First-principles data

Pa(SO4)2Cl (P-3m1, #164) was studied in r2SCAN meta-GGA, where its E_above_hull equals 0.0 meV atom⁻¹, its cohesive energy per atom equals 4.99 eV per atom, its crystal density equals 4.39 g/cm³ and its heat of formation with spin-orbit effects included equals -1.973 eV per atom. Within r2SCAN meta-GGA, the 155Gd Mössbauer spectrum of GdB2C2 (P4/mbm) is found to have an isomer shift δ at the Gd site referred to a source embedded in SmPd3 of 0.66 mm/s, a signed quadrupole coupling constant (QCC) of Gd of 0.46 mm/s, an electric field gradient Vzz at Gd of 1.05 ×10²¹ V/m² and an EFG asymmetry parameter η at the Gd site of 0.00.